DFT results

[DFT (PBEsol)] monoclinic Ga5AsSb4 (#8): θD^el = 266.0 K
[r2SCAN meta-GGA] rocksaline MgMoN2, external pressure of 6 GPa: stiffness matrix element C33 = 593.3 GPa, stiffness matrix element C44 = 201.8 GPa, Poisson's ratio (Voigt–Reuss–Hill average) = 0.202, polycrystalline longitudinal sound velocity = 9.451 km/s, vt (polycrystal) = 5.776 km/s, θD^el = 898.3 K
[DFT (PBEsol)] tetragonal CaGa2SiN4 (#121), external pressure of 3 GPa: ε(0) = 11.9
[SevenNet-0+D3(BJ) (machine-learned potential)] In2GaAsSb2 (P3m1), +0.75% biaxial strain in the (0001) plane: mean atomic volume = 30.9 Å³/atom